Calculated properties

PET-MAD-S 1.6 (machine-learned potential) run on InAl2 in P-3m1 finished: B_0 = 66 GPa
WC run on Ba2BiI in P4/mmm finished: C33 = 99.32 GPa, C44 = 4.99 GPa, Poisson's ratio ν_H in the Hill approximation = 0.312, longitudinal sound velocity v_l (polycrystalline) = 2.839 km s⁻¹, speed of sound (shear waves, polycrystal) = 1.484 km s⁻¹, θ_D from the mean sound velocity = 141.6 K